Calculated properties

Formula; Space group; System; Functional; Lattice constant a [Å]; Lattice constant b [Å]; Lattice constant c [Å]; Density [g/cm³]; Mean distance to the nearest neighbour [Å]; Shortest distance from Mg to its first shell of neighbours [Å]
ordered Mg₀.₂Cd₀.₈O; Cm; external pressure of 10 GPa; PBEsol; 11.33; 3.362; 8.423; 6.570; 2.044; 1.913